DFT results

compound & system & functional & remark & result \\
\hline
an adlayer of CO on Si-terminated C49-TiSi2(021) (axes a < c < b) & 1.36 nm² cell & RPBE//rev-vdW-DF2 & not checked against measurements & integral adsorption energy per adsorbate at 11.1 nm⁻² (negative if bound) -0.36 eV; integral adsorption energy per adsorbate at 11.8 nm⁻² (negative if bound) -0.27 eV \\
cod/Ir(211) & 1.09 nm² cell, cod: 1,5-cyclooctadiene & RPBE//rev-vdW-DF2 & not checked against measurements; a forced packing, past saturation & integral adsorption energy per adsorbate at 3.7 nm⁻² (negative if bound) 0.48 eV \\
an adlayer of C2H4 on Rh(211) & 1.07 nm² cell & optB88-vdW//rev-vdW-DF2 & - & integral adsorption energy per adsorbate at 6.6 nm⁻² (negative if bound) -1.04 eV \\
an adlayer of AlCl on Al/Ir-terminated IrAl(110) & 1.02 nm² cell & rev-vdW-DF2 & not checked against measurements & integral adsorption energy per adsorbate at 1.0 nm⁻² (negative if bound) -3.32 eV; integral adsorption energy per adsorbate at 2.9 nm⁻² (negative if bound) -3.30 eV; integral adsorption energy per adsorbate at 3.9 nm⁻² (negative if bound) -3.31 eV; integral adsorption energy per adsorbate at 4.9 nm⁻² (negative if bound) -3.26 eV; integral adsorption energy per adsorbate at 5.9 nm⁻² (negative if bound) -3.21 eV; integral adsorption energy per adsorbate at 6.8 nm⁻² (negative if bound) -3.13 eV \\
an adlayer of tmeda on Co/Si-terminated CoSi2(110) & 1.62 nm² cell, tmeda: tetramethylethylenediamine & rev-vdW-DF2 & not checked against measurements & integral adsorption energy per adsorbate at 0.6 nm⁻² (negative if bound) -1.50 eV; integral adsorption energy per adsorbate at 1.2 nm⁻² (negative if bound) -1.36 eV; integral adsorption energy per adsorbate at 1.9 nm⁻² (negative if bound) -1.14 eV; integral adsorption energy per adsorbate at 2.5 nm⁻² (negative if bound) -1.03 eV \\
NO adlayer on the Al-terminated γ-TiAl(110) surface & supercell area of 1.37 nm² & r²SCAN+rVV10//rev-vdW-DF2 & not checked against measurements; at best metastable in rev-vdW-DF2; the energy of spin polarization is rev-vdW-DF2's; the program warned about an electronic state; the slab's lower magnetic state isn't used & integral adsorption energy per adsorbate at 11.7 nm⁻² (negative if bound) -2.67 eV \\
NH$_3$ overlayer on CsCl-structured RuSi(110) with both Ru and Si exposed & supercell area of 0.97 nm² & RPBE//rev-vdW-DF2 & not checked against measurements & integral adsorption energy per adsorbate at 8.2 nm⁻² (negative if bound) 0.14 eV \\
adsorbed NH$_3$ on Si-terminated IrSi(011), with lattice axes ordered b < a < c & supercell area of 1.57 nm² & r²SCAN+rVV10//rev-vdW-DF2 & not checked against measurements & integral adsorption energy per adsorbate at 0.6 nm⁻² (negative if bound) -1.49 eV; integral adsorption energy per adsorbate at 2.5 nm⁻² (negative if bound) -1.29 eV; integral adsorption energy per adsorbate at 3.8 nm⁻² (negative if bound) -1.04 eV \\
surface-bound CH$_3$ on the (321) facet of molybdenum & supercell area of 1.11 nm² & optB88-vdW//rev-vdW-DF2 & the surface itself rearranges & integral adsorption energy per adsorbate at 12.6 nm⁻² (negative if bound) -1.80 eV; integral adsorption energy per adsorbate at 13.5 nm⁻² (negative if bound) -1.68 eV \\
an adlayer of AlCl on Co(0001) & 0.85 nm² cell & rev-vdW-DF2 & not checked against measurements; a forced packing, past saturation; the program warned about an electronic state & integral adsorption energy per adsorbate at 11.8 nm⁻² (negative if bound) -2.24 eV \\
CH$_3$ adlayer/MoSi$_2$(10$\bar{1}$1) (hexagonal phase, Si-terminated) & supercell area of 1.07 nm² & RPBE//rev-vdW-DF2 & not checked against measurements; the surface itself rearranges; at best metastable in rev-vdW-DF2 & integral adsorption energy per adsorbate at 12.2 nm⁻² (negative if bound) -1.13 eV \\
an adlayer of CO on Si-terminated HfSi(210) (axes b < c < a) & 1.07 nm² cell & rev-vdW-DF2 & not checked against measurements; a forced packing, past saturation & integral adsorption energy per adsorbate at 15.0 nm⁻² (negative if bound) -0.66 eV \\
an adlayer of NO on Ni(111) & 0.85 nm² cell & optB88-vdW//rev-vdW-DF2 & not checked against measurements & integral adsorption energy per adsorbate at 1.2 nm⁻² (negative if bound) -2.60 eV; integral adsorption energy per adsorbate at 4.7 nm⁻² (negative if bound) -2.59 eV; integral adsorption energy per adsorbate at 7.1 nm⁻² (negative if bound) -2.56 eV; integral adsorption energy per adsorbate at 9.4 nm⁻² (negative if bound) -2.53 eV; integral adsorption energy per adsorbate at 11.8 nm⁻² (negative if bound) -2.31 eV; integral adsorption energy per adsorbate at 13.0 nm⁻² (negative if bound) -2.18 eV \\
adlayer of AlF on the Al termination of Al$_3$Ta(110) & supercell area of 1.4 nm² & rev-vdW-DF2 & not checked against measurements; lies above a mixture of thinner and denser layers in rev-vdW-DF2 & integral adsorption energy per adsorbate at 2.2 nm⁻² (negative if bound) -1.66 eV; integral adsorption energy per adsorbate at 4.3 nm⁻² (negative if bound) -1.73 eV \\
an adlayer of CH3 on Si-terminated MnP-type RhSi(011) (axes b < a < c) & 1.58 nm² cell & r²SCAN+rVV10//rev-vdW-DF2 & not checked against measurements & integral adsorption energy per adsorbate at 0.6 nm⁻² (negative if bound) -2.59 eV; integral adsorption energy per adsorbate at 2.5 nm⁻² (negative if bound) -2.57 eV; integral adsorption energy per adsorbate at 3.8 nm⁻² (negative if bound) -2.52 eV; integral adsorption energy per adsorbate at 5.1 nm⁻² (negative if bound) -2.49 eV; integral adsorption energy per adsorbate at 6.3 nm⁻² (negative if bound) -2.31 eV; integral adsorption energy per adsorbate at 7.6 nm⁻² (negative if bound) -2.18 eV \\
adlayer of cymene on Ru(10-11) & 1.59 nm² cell, cymene: p-cymene & RPBE//rev-vdW-DF2 & not checked against measurements & integral adsorption energy per adsorbate at 0.6 nm⁻² (negative if bound) -0.57 eV; integral adsorption energy per adsorbate at 1.3 nm⁻² (negative if bound) -0.28 eV; integral adsorption energy per adsorbate at 1.9 nm⁻² (negative if bound) 0.02 eV \\
adlayer of NO on the Si termination of Mo$_3$Si(110) & supercell area of 1.35 nm² & optB88-vdW//rev-vdW-DF2 & not checked against measurements; at best metastable in rev-vdW-DF2; a forced packing, past saturation; lies above a mixture of thinner and denser layers in rev-vdW-DF2; a structure isn't fully relaxed & integral adsorption energy per adsorbate at 14.8 nm⁻² (negative if bound) -1.51 eV \\
CH$_3$ adlayer on the Si-terminated ZrSi$_2$(021) surface (c < a < b) & supercell area of 0.92 nm² & r²SCAN+rVV10//rev-vdW-DF2 & not checked against measurements; the surface itself rearranges; at best metastable in rev-vdW-DF2; may be far too high, as forms that rebuild the surface were set aside & integral adsorption energy per adsorbate at 12.0 nm⁻² (negative if bound) -1.65 eV \\
CH$_3$-covered Al/Rh-terminated RhAl(110) & supercell area of 1.01 nm² & rev-vdW-DF2 & not checked against measurements & integral adsorption energy per adsorbate at 9.9 nm⁻² (negative if bound) -1.62 eV; integral adsorption energy per adsorbate at 10.9 nm⁻² (negative if bound) -1.44 eV \\
NO adlayer/TiSi(210) (Si-terminated, b < c < a) & supercell area of 0.97 nm² & r²SCAN+rVV10//rev-vdW-DF2 & not checked against measurements; may be too high, as it was run without spin & integral adsorption energy per adsorbate at 1.0 nm⁻² (negative if bound) -3.22 eV; integral adsorption energy per adsorbate at 2.1 nm⁻² (negative if bound) -3.24 eV; integral adsorption energy per adsorbate at 4.1 nm⁻² (negative if bound) -3.18 eV; integral adsorption energy per adsorbate at 7.2 nm⁻² (negative if bound) -2.64 eV \\
adlayer of AlCl on the Al termination of Al$_3$Ti(110) & supercell area of 1.4 nm² & rev-vdW-DF2 & not checked against measurements; at best metastable in rev-vdW-DF2; lies above a mixture of thinner and denser layers in rev-vdW-DF2 & integral adsorption energy per adsorbate at 4.3 nm⁻² (negative if bound) -1.97 eV \\
NH$_3$ adlayer on the Mo/N-terminated β-Mo$_2$N(001) surface & supercell area of 1.08 nm² & rev-vdW-DF2 & not checked against measurements & integral adsorption energy per adsorbate at 0.9 nm⁻² (negative if bound) -1.28 eV; integral adsorption energy per adsorbate at 3.7 nm⁻² (negative if bound) -1.15 eV; integral adsorption energy per adsorbate at 5.6 nm⁻² (negative if bound) -1.05 eV; integral adsorption energy per adsorbate at 7.4 nm⁻² (negative if bound) -0.94 eV; integral adsorption energy per adsorbate at 8.3 nm⁻² (negative if bound) -0.89 eV \\
adlayer of chd on Al-terminated RuAl(100) & 1.07 nm² cell, chd: 1,3-cyclohexadiene & RPBE//rev-vdW-DF2 & not checked against measurements & integral adsorption energy per adsorbate at 0.9 nm⁻² (negative if bound) -0.72 eV; integral adsorption energy per adsorbate at 1.9 nm⁻² (negative if bound) -0.62 eV; integral adsorption energy per adsorbate at 2.8 nm⁻² (negative if bound) -0.46 eV \\
adlayer of NO on the Si termination of Mo$_5$Si$_3$(110) & supercell area of 1.01 nm² & rev-vdW-DF2 & not checked against measurements; at best metastable in rev-vdW-DF2; lies above a mixture of thinner and denser layers in rev-vdW-DF2 & integral adsorption energy per adsorbate at 8.0 nm⁻² (negative if bound) -1.98 eV \\
adsorbed CO on Si-terminated PtSi(011), with lattice axes ordered b < a < c & supercell area of 1.58 nm² & r²SCAN+rVV10//rev-vdW-DF2 & not checked against measurements & integral adsorption energy per adsorbate at 0.6 nm⁻² (negative if bound) -0.78 eV; integral adsorption energy per adsorbate at 2.5 nm⁻² (negative if bound) -0.79 eV; integral adsorption energy per adsorbate at 5.1 nm⁻² (negative if bound) -0.77 eV \\
adlayer of iPr-dad on Co/Si-terminated CoSi(100) & 1.56 nm² cell, iPr-dad: 1,4-diisopropyl-1,4-diazabutadiene & rev-vdW-DF2 & not checked against measurements; a forced packing, past saturation & integral adsorption energy per adsorbate at 3.2 nm⁻² (negative if bound) -0.50 eV \\
an adlayer of CO on Hf/N-terminated HfN(100) & 1.03 nm² cell & r²SCAN+rVV10//rev-vdW-DF2 & not checked against measurements & integral adsorption energy per adsorbate at 11.7 nm⁻² (negative if bound) -1.10 eV; integral adsorption energy per adsorbate at 13.6 nm⁻² (negative if bound) -0.97 eV; integral adsorption energy per adsorbate at 14.6 nm⁻² (negative if bound) -0.90 eV \\
adlayer of tmeda on Al/Co-terminated CoAl(110) & 0.91 nm² cell, tmeda: tetramethylethylenediamine & rev-vdW-DF2 & not checked against measurements & integral adsorption energy per adsorbate at 1.1 nm⁻² (negative if bound) -1.30 eV; integral adsorption energy per adsorbate at 2.2 nm⁻² (negative if bound) -0.96 eV \\
NO-covered N/Ti-terminated TiN(100) & supercell area of 1.07 nm² & optB88-vdW//rev-vdW-DF2 & not checked against measurements & integral adsorption energy per adsorbate at 16.8 nm⁻² (negative if bound) -1.33 eV \\
C$_6$H$_6$-covered Si-terminated tetragonal WSi$_2$(112) & supercell area of 1.24 nm² & rev-vdW-DF2 & not checked against measurements & integral adsorption energy per adsorbate at 0.8 nm⁻² (negative if bound) -0.99 eV; integral adsorption energy per adsorbate at 1.6 nm⁻² (negative if bound) -0.90 eV \\
adlayer of iPr-dad on Al/Ni-terminated NiAl(110) & 1.64 nm² cell, iPr-dad: 1,4-diisopropyl-1,4-diazabutadiene & RPBE//rev-vdW-DF2 & not checked against measurements; at best metastable in rev-vdW-DF2; a forced packing, past saturation & integral adsorption energy per adsorbate at 3.0 nm⁻² (negative if bound) 2.65 eV \\
CO-covered Al-terminated θ-CuAl$_2$(001) & supercell area of 1.46 nm² & RPBE//rev-vdW-DF2 & not checked against measurements & integral adsorption energy per adsorbate at 0.7 nm⁻² (negative if bound) -0.22 eV \\